Simulation summary

O interstitial near the SiO$_{2}$/4H-SiC(11-20) interface, 4H-SiC side of interface 2, 7.4 Å deep, C_1Si_2 in the +2 state, Si_4 in the -2 state by HSE06 hybrid DFT (remark: one site in one model; a metastable level; its depth differs with its charge; this method missed its lab check) → E$_{t}$ − E$_{v}$ (-1/-2), 4H-SiC 1.62 eV, ε(-1/-2) relative to the conduction band minimum of 4H-SiC, measured downward 1.52 eV, thermodynamic transition level ε(-1/-2) relative to the valence band maximum of amorphous SiO$_{2}$ 3.75 eV, energy from the -1/-2 transition level up to the amorphous SiO$_{2}$ CBM 3.72 eV
interstitial O near the interface of Al2O3 on 4H-SiC(0001), 0.4 Å into the amorphous Al2O3 from interface 2, the C face, (000-1), of 4H-SiC against Al2O3, bonded to 3 Si at charge +2, bonded to 2 Al + 1 C at charge -2 by TASK (remark: one site in one model; a metastable level in HSE06; includes a wider rearrangement of the stack; the defect moves or rebonds away from this site; the same calculation in HSE06 missed its lab check) → E$_{t}$ − E$_{v}$ (0/-2), 4H-SiC 0.02 eV